DFT results

formula & case & functional & remark & result & lab value \\
\hline
AuIn2(111)/ML α-In2Se3 (tetrahedral In down) & - & r2SCAN+rVV10 with HSE06 band edges & this method failed a lab check: a barrier's change between two contacts, against spectra & electron Schottky barrier 0.173 eV; hole Schottky barrier 1.365 eV & - \\
film of hexagonal Tb(10-10) on cubic GaAs(100) & - & r2SCAN+rVV10 with HSE06 band edges & this method failed a lab check: a barrier's change between two metals on one substrate; 4f levels left out & electron Schottky barrier 0.70 eV; hole Schottky barrier 0.61 eV & Tb on GaAs: Schottky barrier for electrons = 0.75 eV (film, 1e+16 carriers per cm³, MOCVD-grown GaAs, metal deposited in UHV, I-V) \\
RhTe2 on a Ge(110) substrate & - & r2SCAN with HSE06 band edges & this method failed its lab check & electron Schottky barrier 0.66 eV; hole Schottky barrier -0.01 eV & - \\
film of cubic TiC(100) on rhombohedral In5Cl9(01-12) & - & r2SCAN+rVV10 with HSE06 band edges & this method failed a lab check: a barrier's change between two metals on one substrate & electron Schottky barrier 0.86 eV; hole Schottky barrier 2.82 eV & - \\
Sn on β-Ga2O3(001) & - & r2SCAN with HSE06 band edges & this method failed its lab check & electron Schottky barrier 1.11 eV; hole Schottky barrier 3.07 eV & - \\
Sm on a CdSe(0001) substrate & - & r2SCAN with HSE06 band edges & this method failed a lab check: a barrier's change between two contacts on one III–V crystal; this method failed a lab check: a barrier's change between two nitrides or other such compounds on Si or Ge; 4f levels left out & electron Schottky barrier -0.14 eV; hole Schottky barrier 1.55 eV & - \\
substitutional Si on the Ga site at the Pt(001)/GaN(0001) interface & at a coverage of 1.42 × 10¹⁴ atoms cm⁻² & HSE & a nearly equal site gives another shift; the cell has a built-in field; a lone dopant may differ; an idealized interface; the same calculation in r2SCAN failed its lab check on Si and Ge & barrier height for electrons (ΦB,n) 1.25 eV; Schottky barrier height for holes 1.95 eV & - \\
film of body-centered cubic Mo(110) on cubic Si(110) & - & r2SCAN+rVV10 with HSE06 band edges & this method failed a lab check: a barrier's change between two metals on one substrate & electron Schottky barrier 0.43 eV; hole Schottky barrier 0.69 eV & Mo on Si: Schottky barrier for electrons = 0.68 eV (300 K), Schottky barrier for holes = 0.42 eV (p-type Si) \\
a-Zr0.7Sr0.3O1.24N0.31 gate dielectric on GaN & - & r2SCAN with hybrid band edges & a learned potential made the glass; this method failed a lab check: barrier for electrons & CBO (Zr0.7Sr0.3O1.24N0.31 relative to GaN) 1.458 eV & - \\
La2Sb on a Ga2AsP(001) substrate & - & r2SCAN with HSE06 band edges & this method failed its lab check & electron Schottky barrier 0.75 eV; hole Schottky barrier 1.06 eV & - \\
ScSi on a CdTe(110) substrate & - & r2SCAN with HSE06 band edges & this method failed a lab check: a barrier's change between two contacts on one III–V crystal; this method failed a lab check: a barrier's change between two nitrides or other such compounds on Si or Ge & electron Schottky barrier 0.19 eV; hole Schottky barrier 1.05 eV & - \\
film of B2 NdCd(100) on tetragonal Ba4As2O(001) & - & r2SCAN+rVV10 with HSE06 band edges & this method failed a lab check: a barrier's change between two metals on one substrate; 4f levels left out & electron Schottky barrier -0.13 eV; hole Schottky barrier 1.26 eV & - \\
film of hexagonal SrPd5(10-10) on tetragonal Sr4As2O(110) & - & r2SCAN+rVV10 with HSE06 band edges & this method failed a lab check: a barrier's change between two metals on one substrate & electron Schottky barrier 1.11 eV; hole Schottky barrier 0.63 eV & - \\
a-Sn0.8Al0.2O1.9 gate dielectric on 4H-SiC & - & r2SCAN with hybrid band edges & a learned potential made the glass; this method failed a lab check: barrier for electrons & CBO (Sn0.8Al0.2O1.9 relative to 4H-SiC) -1.864 eV & - \\
ErSi on a Si(110) substrate, with interfacial Se & - & r2SCAN with HSE06 band edges & this method failed its lab check; 4f levels left out & electron Schottky barrier 0.50 eV; hole Schottky barrier 0.61 eV & - \\
VRh3 on an AlGaN2(10-10) substrate & - & r2SCAN with HSE06 band edges & this method failed its lab check & electron Schottky barrier 2.22 eV; hole Schottky barrier 1.96 eV & - \\
Pm-3m LaPd3(100) on R-3m KSmS2(10-14) & - & r2SCAN+rVV10 with HSE06 band edges & this method failed a lab check: a barrier's change between two metals on one substrate; 4f levels left out & electron Schottky barrier 1.30 eV; hole Schottky barrier 1.79 eV & - \\
YAg on a 6H-SiC(000-1) substrate & - & r2SCAN with HSE06 band edges & this method failed its lab check & electron Schottky barrier 1.73 eV; hole Schottky barrier 1.17 eV & - \\
HfSi on a Si(111) substrate, with interfacial Te & - & r2SCAN with HSE06 band edges & this method failed its lab check & electron Schottky barrier 0.04 eV; hole Schottky barrier 1.08 eV & - \\
Au(111) deposited on wolframite-type MgWO4(−111) & - & r2SCAN+rVV10 with HSE06 band edges & - & electron Schottky barrier 1.05 eV & - \\
oxygen at an interfacial interstitial position in the PtSi(110)/Si0.5Ge0.5(111) contact & at a coverage of 1.25 × 10¹⁴ atoms cm⁻² & HSE & another sort of site lies lower; the Fermi level reaches a band edge; an idealized interface; the same calculation in r2SCAN failed its lab check & barrier height for electrons (ΦB,n) 0.87 eV; Schottky barrier height for holes 0.05 eV & - \\
Fm-3m Pt(100) on I-42d CdSiAs2(110) & - & r2SCAN+rVV10 with HSE06 band edges & this method failed a lab check: a barrier's change between two metals on one substrate & electron Schottky barrier 0.40 eV; hole Schottky barrier 1.06 eV & - \\
Zr3In on a 6H-SiC(0001) substrate & - & r2SCAN with HSE06 band edges & this method failed its lab check & electron Schottky barrier 0.68 eV; hole Schottky barrier 2.23 eV & - \\
ZrGe on 6H-SiC(000-1) & - & r2SCAN with HSE06 band edges & this method failed its lab check & electron Schottky barrier 0.92 eV; hole Schottky barrier 1.99 eV & - \\
VS2/ML MoSe2 & - & r2SCAN+rVV10 with HSE06 band edges & this method failed a lab check: a barrier's change between two contacts, against spectra & electron Schottky barrier 1.478 eV; hole Schottky barrier 0.327 eV & - \\
ZrH on a β-Ga2O3(100) substrate & - & r2SCAN with HSE06 band edges & this method failed its lab check & electron Schottky barrier 0.24 eV; hole Schottky barrier 3.95 eV & - \\
film of monoclinic NbSb2(001) on cubic ThO2(111) & - & r2SCAN+rVV10 with HSE06 band edges & this method failed a lab check: a barrier's change between two metals on one substrate & electron Schottky barrier 1.85 eV; hole Schottky barrier 4.18 eV & - \\
a-Hf0.7Nb0.3O2.15 gate dielectric on 4H-SiC & - & r2SCAN with hybrid band edges & a learned potential made the glass; this method failed a lab check: barrier for electrons & CBO (Hf0.7Nb0.3O2.15 relative to 4H-SiC) 0.246 eV & - \\
HfPt3 on an AlN(0001) substrate & - & r2SCAN with HSE06 band edges & this method failed its lab check & electron Schottky barrier 3.02 eV; hole Schottky barrier 2.59 eV & - \\
NiSb on 4H-SiC(0001) & - & r2SCAN with HSE06 band edges & this method failed its lab check & electron Schottky barrier 1.14 eV; hole Schottky barrier 2.00 eV & - \\
film of face-centered cubic Au(100) on anti-K2NiF4-type Ca4P2O(001) & - & r2SCAN+rVV10 with HSE06 band edges & this method failed a lab check: a barrier's change between two metals on one substrate & electron Schottky barrier 0.84 eV; hole Schottky barrier 1.19 eV & - \\
Ir on a BP(001) substrate & - & r2SCAN with HSE06 band edges & this method failed a lab check: a barrier's change between two contacts on one III–V crystal; this method failed a lab check: a barrier's change between two nitrides or other such compounds on Si or Ge & electron Schottky barrier 1.18 eV; hole Schottky barrier 0.77 eV & - \\